Simulation summary

We ran rev-vdW-DF2 on ordered W0.25Mo0.75Te2 (P-6m2, No. 187) (+1.2% isotropic strain within the (0001) plane) and found that its lattice parameter along the a axis is 3.577 Å, its c lattice constant is 27.98 Å, its crystal density is 7.996 g cm⁻³, its mean NN distance is 2.741 Å, its minimum first-shell distance around W is 2.744 Å and its distance from W to its farthest first-shell neighbor is 2.744 Å.

We ran r²SCAN on Mn3IrO (P-4m2) (remark: doubtful: it includes the strain energy of another functional's geometry) and found that its E_form is -0.77 eV/atom.

When Ga2BAs3 (Imm2, No. 44) is calculated with PBE, the average volume per atom is 20.2 Å3/atom.

We ran PBEsol on ordered AlSe0.5S0.5 (Pmn21, No. 31) (remark: doubtful) and found that its me* is 0.96 m0.